{"compound": "Ge dangling bond back-bonded to three Ge atoms near the GeO2/Ge(001) interface (model 2)", "system": "depth in Ge = 0.0 Å, relative to interface 2", "method": "hybrid DFT (HSE06)", "remark": "one site in one model; one charge is only metastable; this method failed its lab check on Si and SiC", "thermodynamic charge-state transition energy (+1/0) from the top of the germanium valence band [eV]": -0.37, "separation of the Ge conduction-band bottom from the +1/0 charge-state transition level, E_CBM − ε [eV]": 1.03, "(+1/0) charge transition level above the VBM of amorphous GeO2 [eV]": 2.98, "E_CBM(a-GeO2) − ε(+1/0) [eV]": 2.21}